1. GaAl3PAs3 (space group Cm), -1.5% biaxial strain in the (010) plane, other dimensions held: r²SCAN0 calculated smallest direct gap 3.287 eV
2. CaAuRuSi2 (space group I-4m2): HSE06 elastic constant C33 224.6 GPa, elastic constant C44 81.39 GPa, Poisson's ratio (Hill average) 0.243, longitudinal speed of sound in a polycrystal 5.610 km/s, transverse speed of sound in a polycrystal 3.269 km/s, elastic Debye temperature 418.5 K
3. GaTaO4 (space group Cmmm): SG4 mean electron effective mass 0.60 m_e
4. SiBr2Cl (space group C2/m): MACE-MPA-0+D3(BJ) (machine-learned potential) lowest optical phonon at the zone centre (negative if imaginary) 27.99 cm⁻¹